| Compound | Space group | Functional | Electron effective mass m* [m_e] |
|---|---|---|---|
| Cu2ZnSiS3Te | Cm | PBEsol | 0.18 |